Calculated properties

Within r²SCAN+rVV10, V₂Se₃ [C2/m, #12] is found to have a V–Se nearest-neighbor distance of 2.45 angstrom.
Rh₂VGe [Pmmn, #59] was studied in r2SCAN, where its Rh–V nearest-neighbor distance equals 2.59 angstrom and its Rh–Ge nearest-neighbor distance equals 2.64 angstrom.
LaPt₃Al₆ [P2₁/m, #11] was studied in r2SCAN, where its Pt–Al nearest-neighbor distance equals 2.46 angstrom and its La–Al nearest-neighbor distance equals 3.14 angstrom.
K2Th(AsO4)2 [P21/c] was studied in r2SCAN, where its As–O nearest-neighbor distance equals 1.68 angstrom, its Th–O nearest-neighbor distance equals 2.38 angstrom and its K–O nearest-neighbor distance equals 2.63 angstrom.
Within r²SCAN+rVV10, K₃Mn₂PaSe₆ [C2/m, #12] is found to have a Mn–Se nearest-neighbor distance of 2.76 angstrom, a Pa–Se nearest-neighbor distance of 2.79 angstrom and a K–Se nearest-neighbor distance of 3.22 angstrom.
Li₄Fe₃V₃W₂O₁₆ [P1, #1] was studied in r²SCAN+U, where its Li–O nearest-neighbor distance equals 1.81 angstrom, its W–O nearest-neighbor distance equals 1.81 angstrom, its Fe–O nearest-neighbor distance equals 1.93 angstrom and its V–O nearest-neighbor distance equals 1.93 angstrom.
Within r2SCAN, Cu₄Au₁₁Zn₉ [Cmmm, #65] is found to have a Cu–Zn nearest-neighbor distance of 2.51 angstrom, an Au–Zn nearest-neighbor distance of 2.65 angstrom and a Cu–Au nearest-neighbor distance of 2.65 angstrom.
SrFeO₃ [C222₁, #20] was studied in r²SCAN+U, where its Fe–O nearest-neighbor distance equals 1.84 angstrom and its Sr–O nearest-neighbor distance equals 2.60 angstrom.